compound; space group; case; theory; remark; result
monoclinic K2IrBr6(001) surface; C2/m; 5.9 Å film; DFT-r2SCAN; -; "avg. NN distance r_NN 2.674 Å; extent of the slab's atomic coordinates along the surface normal 3.095 Å; minimum nearest-neighbour distance 2.467 Å"
tetragonal TiMnPd14; P4/mmm; neutral H interstitial defect, 32-atom cell, from the pure elements; MACE-MPA-0 (machine-learned potential); -; formation energy -0.17 eV
FrYO2; P63/mmc; (11-20) surface, 7.1 Å film; r2SCAN+D3(BJ); -; surface energy per unit area 0.73 J m⁻²
tetragonal LuMn2Ge2(100) surface; I4/mmm; 7.7 Å film; DFT-r2SCAN; doubtful; work function 4.45 eV
MgZn6Ga2; Immm; (010) surface, 3.7 Å film; DFT-PBEsol; -; calculated band-gap energy 0.00 eV
Sr2LaIr6Si6; Fmmm; -; DFT-r2SCAN; -; mean La–neighbor distance (16 nearest neighbors) 3.268 Å
hexagonal CrN2; P63/mmc; vanadium atom occupying a Cr lattice site, 1 in 18; DFT-r2SCAN; doubtful; substitution energy -0.83 eV
monoclinic SrMg5Se5S; Cm; -; SCAN+rVV10; -; m_h* (harmonic average over directions) 0.480 mₑ